Calculations on the aqueous cleavage of the Sn-O bond of Sn(CH3)(OH)2-OSn(OH)2CH3 (a cluster model of a tin-oxo resist) by HF2⁻ (3 further explicit waters, etchant at 1 mol/L, a path on which the metal first binds the new group) with PBE0-D3(BJ)/SMD//B3LYP-D4 (remark: this method missed its lab check; includes the metal's uptake of water; the metal may hold too few waters; forms with a further bridge, which can be much lower, were left out) yield a relative Gibbs energy of TS4 (Sn-O bond breaking, 25 °C, separated reactants set to zero) of -11.2 kJ mol⁻¹ and a ΔG(separated reactants → product complex) at 25 °C of -35.8 kJ mol⁻¹.

Calculations on the aqueous cleavage of the Si-O bond of SiF3-OSi(CH3)3 (a cluster model of a silylated oxide or low-k film) by acid hydrolysis with H3O⁺ (3 further explicit waters, etchant at 1 mol/L, associative path) with PBE0-D3(BJ)/SMD//B3LYP-D4 (remark: this method missed its lab check; the vibrations don't confirm a saddle) yield a relative Gibbs energy of TS4 (Si-O bond breaking, 25 °C, separated reactants set to zero) of 75.1 kJ mol⁻¹.

Calculations on Si–Sn bond cleavage in SiH2(OH)-SnH3 (a cluster model of SiGeSn) by HF2⁻ in aqueous solution (3 further explicit waters, etchant at 1 mol/L, direct path with no adduct) with r2SCAN-D4/SMD//B3LYP-D4 (remark: this method missed its lab check) yield a free energy of TS4 (2 hydrogen transfers) relative to the isolated reactants at 25 °C of -6.2 kJ mol⁻¹ and a ΔG(separated reactants → product complex) at 25 °C of -82.1 kJ mol⁻¹.

With LC-ωPBE-D3(BJ)/SMD//B3LYP-D4, we obtain for the aqueous cleavage of the Si-O bond of SiF3-OSO2OH (a cluster model of SiO2 in sulfuric acid) by water (helped by H3PO4) (3 further explicit waters, etchant at 1 mol/L, associative path) (remark: this method missed its lab check) a relative Gibbs energy of TS4 (Si-O bond breaking, 25 °C, separated reactants set to zero) of -40.8 kJ mol⁻¹ and a ΔG(separated reactants → product complex) at 25 °C of -54.7 kJ mol⁻¹.

With ωB97M-V/SMD//B3LYP-D4, we obtain for aqueous-phase Si–N bond breaking by H2SO4 in silicon nitride modeled by the Si(NH2)3-N(SiH3)2 cluster (3 further explicit waters, etchant at 1 mol/L, its parts already together, associative path) (remark: this method missed its lab check) a TS4 Gibbs free energy w.r.t. reactants at infinite separation (Si–O bond making, 25 °C) of -55.4 kJ mol⁻¹, a Gibbs free energy of the fourth intermediate (adduct) relative to the separated reactants at 25 °C of -128.1 kJ mol⁻¹, a relative Gibbs free energy of TS5 (2 H transfers, 25 °C, separated reactants = 0) of -44.8 kJ mol⁻¹, a Gibbs free energy at 25 °C of adduct intermediate Int5 referenced to the infinitely separated reactants of -60.7 kJ mol⁻¹, a Gibbs energy of the sixth activated complex (Si-N cleavage) minus the summed Gibbs energies of the isolated reactants at 25 °C of -55.1 kJ mol⁻¹ and a ΔG(separated reactants → product complex) at 25 °C of -116.2 kJ mol⁻¹.

Calculations on aqueous hydrolysis of the Si–O bond in the Al silicate model cluster Si(OH)3-OAl(OH)2(H2O) with the assistance of H3PO4 (3 further explicit waters, etchant at 1 mol/L, associative path) with ωB97M-V/SMD//B3LYP-D4 (remark: this method missed its lab check; includes the metal's uptake of water; the metal may hold too few waters; forms with a further bridge, which can be much lower, were left out) yield a relative Gibbs energy of TS4 (Si-O bond breaking, 25 °C, separated reactants set to zero) of 57.6 kJ mol⁻¹ and a ΔG(separated reactants → product complex) at 25 °C of 23.4 kJ mol⁻¹.

Calculations on hydrolytic Si–N scission by the acid H3O⁺(aq) in a Si(NH2)2F-NH2 cluster representing silicon nitride (3 further explicit waters, etchant at 1 mol/L, associative path) with LC-ωPBE-D3(BJ)/SMD//B3LYP-D4 (remark: this method missed its lab check; the vibrations don't confirm a saddle) yield a TS4 Gibbs free energy w.r.t. reactants at infinite separation (Si–O bond making, 25 °C) of -41.4 kJ mol⁻¹.

Calculations on the aqueous cleavage of the Si-N bond of Si(NH2)2F-N(SiH3)2 (a cluster model of silicon nitride) by H3PO4 (3 further explicit waters, etchant at 1 mol/L, associative path) with LC-ωPBE-D3(BJ)/SMD//B3LYP-D4 (remark: this method missed its lab check; in ωB97M-V/SMD it lies below a neighboring minimum, so is no barrier from that side) yield a ΔG(isolated reactants → H-transfer TS4) at 25 °C of -79.8 kJ mol⁻¹.

Calculations on the Si–N scission of a water-solvated silicon nitride cluster (Si(NH2)2(OH)-NHSiH3) by H3PO4 in combination with the H3O⁺ cation (3 further explicit waters, etchant at 1 mol/L, its parts already together, associative path) with ωB97M-V/C-PCM//B3LYP-D4 (remark: this method missed its lab check; no saddle was found, so a constrained structure stands in for it) yield a relative Gibbs energy of TS4 (Si-N bond breaking, 25 °C, separated reactants set to zero) of -50.3 kJ mol⁻¹.

With PBE0-D3(BJ)/SMD//B3LYP-D4, we obtain for H3PO4-promoted Si–N hydrolysis of the silicon nitride model cluster Si(NH2)2(OH)-NHSiH3 in water (3 further explicit waters, etchant at 1 mol/L, associative path) (remark: this method missed its lab check) a ΔG(isolated reactants → H-transfer TS4) at 25 °C of -39.9 kJ mol⁻¹, a Gibbs free energy of the fourth intermediate (adduct) relative to the separated reactants at 25 °C of -52.9 kJ mol⁻¹, a Gibbs energy change from the separated reactants to the fifth transition state (Si–O bond rupture) at 25 °C of -18.0 kJ mol⁻¹, a Gibbs free energy at 25 °C of adduct intermediate Int5 referenced to the infinitely separated reactants of -56.1 kJ mol⁻¹, a ΔG(INT6) vs. separated reactants (adduct, 25 °C) of -22.7 kJ mol⁻¹ and a G(Int7, adduct) − G(separated reactants) at 25 °C of -38.1 kJ mol⁻¹.

With r2SCAN-D4/SMD//B3LYP-D4, we obtain for water attack on cluster-modeled SiO2 (Si(OH)F2-OSiH3) with Si-O bond rupture in aqueous solution (3 further explicit waters, in pure water, associative path) (remark: this method missed its lab check) a relative Gibbs energy of TS4 (Si-O bond breaking, 25 °C, separated reactants set to zero) of 37.7 kJ mol⁻¹ and a ΔG(separated reactants → product complex) at 25 °C of 10.0 kJ mol⁻¹.

Calculations on the aqueous oxidation of the Si-Si bond of SiH(SiH3)F-SiH3 (a cluster model of silicon) by HO2⁻ (3 further explicit waters, etchant at 1 mol/L, multistep oxidation) with ωB97M-V/SMD//B3LYP-D4 (remark: this method missed its lab check) yield a Gibbs energy of the fourth transition state relative to the separated reactants (Si-O forms, Si-Si breaks, O-O breaks and H transfer, 25 °C) of -3.9 kJ/mol and a ΔG(separated reactants → product complex) at 25 °C of -554.9 kJ mol⁻¹.

Calculations on aqueous Si–O scission in a Si(OSiH3)2(OH)-OSiH3 cluster used to model SiO2 (H2O as the attacking species, F⁻ as the assisting anion) (3 further explicit waters, etchant at 1 mol/L, associative path) with ωB97M-V/C-PCM//B3LYP-D4 (remark: this method missed its lab check) yield a relative Gibbs energy of TS4 (Si-O bond breaking, 25 °C, separated reactants set to zero) of 62.6 kJ mol⁻¹ and a ΔG(separated reactants → product complex) at 25 °C of 17.8 kJ mol⁻¹.

With LC-ωPBE-D3(BJ)/SMD//B3LYP-D4, we obtain for HF-promoted Si–N hydrolysis of the silicon nitride model cluster SiF3-N(SiH3)2 in water (3 further explicit waters, etchant at 1 mol/L, associative path) (remark: this method missed its lab check; in ωB97M-V/SMD it lies below a neighboring minimum, so is no barrier from that side) a ΔG(isolated reactants → H-transfer TS4) at 25 °C of -23.7 kJ mol⁻¹.

With LC-ωPBE-D3(BJ)/SMD//B3LYP-D4, we obtain for Ge-Ge bond cleavage by F⁻ in the germanium cluster model GeH(OH)2-GeH3 in water (3 further explicit waters, etchant at 1 mol/L, associative path) (remark: this method missed its lab check) a ΔG(isolated reactants → H-transfer TS4) at 25 °C of 130.0 kJ mol⁻¹ and a ΔG(separated reactants → product complex) at 25 °C of 32.2 kJ mol⁻¹.

Calculations on the aqueous cleavage of the Al-O bond of Al(OH)2(H2O)-OSi(OH)3 (a cluster model of a silicate of Al) by HF2⁻ (3 further explicit waters, etchant at 1 mol/L, a path on which the metal first binds the new group) with DLPNO-CCSD(T)/CBS//B3LYP-D4 plus ωB97M-V/SMD solvation (remark: this method missed its lab check; in ωB97M-V/SMD it lies below a neighboring minimum, so is no barrier from that side; includes the metal's uptake of water; the metal may hold too few waters; forms with a further bridge, which can be much lower, were left out) yield a relative Gibbs energy of TS4 (Al-O bond breaking, 25 °C, separated reactants set to zero) of -48.4 kJ mol⁻¹.

With PBE0-D3(BJ)/SMD//B3LYP-D4, we obtain for aq. H2O2 oxidation of GeH2(OH)-SGeH3 (Ge-S bond, GeS2 cluster model) (3 further explicit waters, etchant at 1 mol/L, multistep oxidation) (remark: this method missed its lab check) a Gibbs free energy of TS4 (Ge–S cleavage and H transfer) relative to the separated reactants at 25 °C of -94.2 kJ mol⁻¹ and a ΔG(separated reactants → product complex) at 25 °C of -155.4 kJ mol⁻¹.

With ωB97M-V/SMD//B3LYP-D4, we obtain for H3PO4-promoted Si–N hydrolysis of the silicon nitride model cluster Si(NH2)2(OH)-N(SiH3)2 in water (3 further explicit waters, etchant at 1 mol/L, associative path) (remark: this method missed its lab check; in ωB97M-V/SMD it lies below a neighboring minimum, so is no barrier from that side) a ΔG(isolated reactants → H-transfer TS4) at 25 °C of -54.2 kJ mol⁻¹ and a Gibbs energy of the seventh transition state relative to the separated reactants (H transfer, 25 °C) of -5.8 kJ/mol.

Calculations on the aqueous cleavage of the Ge-N bond of Ge(OH)3-NHGeH3 (a cluster model of germanium oxynitride) by F⁻ (3 further explicit waters, etchant at 1 mol/L, associative path) with ωB97M-V/C-PCM//B3LYP-D4 (remark: this method missed its lab check) yield a relative Gibbs energy of TS4 (Ge-N bond breaking, 25 °C, separated reactants set to zero) of 44.3 kJ mol⁻¹ and a ΔG(separated reactants → product complex) at 25 °C of 6.8 kJ mol⁻¹.

Calculations on Si-O bond cleavage in SiF3-OB(OH)2 (a borosilicate glass cluster model) by F⁻ in aqueous solution (3 further explicit waters, etchant at 1 mol/L, associative path) with PBE0-D3(BJ)/SMD//B3LYP-D4 (remark: this method missed its lab check) yield a relative Gibbs energy of TS4 (Si-O bond breaking, 25 °C, separated reactants set to zero) of -13.0 kJ mol⁻¹ and a ΔG(separated reactants → product complex) at 25 °C of -39.1 kJ mol⁻¹.

With ωB97M-V/C-PCM//B3LYP-D4, we obtain for the breaking of the Si-N bond by F⁻(aq) in silicon nitride modeled as the cluster Si(NH2)F2-N(SiH3)2 (3 further explicit waters, etchant at 1 mol/L, associative path) (remark: this method missed its lab check) a Gibbs free energy of TS4 (Si–N cleavage and H transfer) relative to the separated reactants at 25 °C of 28.4 kJ mol⁻¹ and a ΔG(separated reactants → product complex) at 25 °C of -33.3 kJ mol⁻¹.

With ωB97M-V/C-PCM//B3LYP-D4, we obtain for the aqueous cleavage of the Si-O bond of SiF3-OSi(NH2)3 (a cluster model of silicon oxynitride) by HF with H3O⁺ (3 further explicit waters, etchant at 1 mol/L, its parts already together, associative path) (remark: this method missed its lab check) a Gibbs free energy of TS4 (Si–O cleavage and H transfer) relative to the separated reactants at 25 °C of -31.2 kJ mol⁻¹ and a ΔG(separated reactants → product complex) at 25 °C of -56.1 kJ mol⁻¹.

With ωB97M-V/C-PCM//B3LYP-D4, we obtain for aqueous Si-O scission with F⁻ as the etching species (Si(OH)F2-OSiH3 cluster for SiO2) (3 further explicit waters, etchant at 1 mol/L, associative path) (remark: this method missed its lab check) a relative Gibbs energy of TS4 (Si-O bond breaking, 25 °C, separated reactants set to zero) of 26.9 kJ mol⁻¹ and a ΔG(separated reactants → product complex) at 25 °C of -12.8 kJ mol⁻¹.

Calculations on H2SO4-assisted hydrolysis of the Si–O bond in the SiO2 cluster model SiF3-OSiH3 in aqueous solution (3 further explicit waters, etchant at 1 mol/L, its parts already together, associative path) with ωB97M-V/C-PCM//B3LYP-D4 (remark: this method missed its lab check; no saddle was found, so a constrained structure stands in for it) yield a relative Gibbs energy of TS4 (Si-O bond breaking, 25 °C, separated reactants set to zero) of 49.8 kJ mol⁻¹.